First-principles data

ordered In0.5Ga0.5P0.5As0.5 [No. 25]; r2SCAN; energy of formation: -0.41 eV per atom
Li4SiCO6 [No. 5]; PBEsol (remark: doubtful: it includes the strain energy of another functional's geometry); energy of formation: -2.05 eV per atom
Ba2BiTaO6 [R-3], +2% biaxial strain in the (0001) plane; LDA; mean electron mass: 0.49 electron masses
Cd2Bi2S4IBr [Cm], +1.2% biaxial strain in the (001) plane; r2SCAN; volume: 26.8 Å³ per atom
ordered In0.5Al0.5GaO3 [No. 146]; GLLB-SC; theoretical smallest direct gap: 4.657 eV
In4Al2P3Sb3 [No. 8], +1.2% axial strain in the [100] direction; PET-OMat-S (machine-learned potential); energy relative to the unstrained cell: 0.813 meV/atom; uniaxial stress, positive in tension: 0.741 GPa
ordered In0.25Ga0.75Sb [No. 38]; PBEsol; energy of formation: -0.09 eV per atom
ordered TiNiGe0.5Si0.5 [No. 11], ε_biax = -1% in the (010) plane; PBEsol; energy relative to the unstrained cell: 2.479 meV/atom; mean in-plane stress, positive in tension: -2.998 GPa
Cu3VSe2S2 [No. 35], ε_biax = -2.4% in the (010) plane; PBE; hole mass (harmonic mean over directions): 0.616 m_e; energy relative to the unstrained cell: 6.426 meV/atom; mean in-plane stress, positive in tension: -1.976 GPa
rock-salt zirconium nitride [No. 225]; PBEsol; density of states within about 0.2 eV of the Fermi level: 0.337 states/eV per atom
Mn-Fe-Pt-Pd compound MnFePtPd [No. 99]; PBEsol (remark: not the ground state); energy of formation: -0.10 eV per atom
ordered Cd0.25Hg0.75I2 [No. 111]; PET-OMat-S+D3(BJ) (machine-learned potential); volume: 40.2 Å³ per atom